Computed values

With rev-vdW-DF2, we obtain for adsorbed O atom on the (321) surface of Mo precovered with 1.2 C6H5C2H5 per nm² (1.67 nm² cell, PhEt: ethylbenzene) a shortest bond from adsorbate O to surface Mo of 1.94 Å.